Calculated properties

Crystal  Case  Theory  Remark  Substrate work function before coating [eV]
(111) face of bare copper  ordered monolayer of the alcohol C8H18O (R-OH → RO* + ½ H2, R = octyl), coverage 3.64 molecules nm⁻², 1 per surface cell  optB88-vdW on rev-vdW-DF2 geometries  not checked against measurements; noisy by about 0.05 eV  5.08